First-principles data

[PBEsol ΔSCF on r2SCAN+rVV10 geometries] silylated SiO2 (α-cristobalite, (101) face) with 2.4 –OSi(CH₃)₃ and 2.4 residual OH per nm², C atom (in C5H8O2; bonded to H and 2 C) of reacted acetylacetone (enol) (turned into C6H11O2 (with CH3 from the slab, on Si)), at a coverage of 0.61/nm² (remark: not checked against measurements; one of several forms of this termination; other products may be lower): C 1s CLS vs. gaseous acetylacetone (C site bonded to H and 2 C) = -1.78 eV
[PBEsol ΔSCF on r2SCAN+rVV10 geometries] amorphous HfO2 with 6.7 OH per nm², C atom (bonded to 2 H and 2 C; one of 2 alike) of intact adsorbed butanal, coverage 0.84 per nm² (remark: not checked against measurements; one small patch, and a learned potential made the glass; a bond of the surface opens): core-level C 1s binding-energy shift (relative to C bonded to 2 H and 2 C in gaseous butanal, 1.52 and 1.52 Å from its heavy neighbours) = -1.50 eV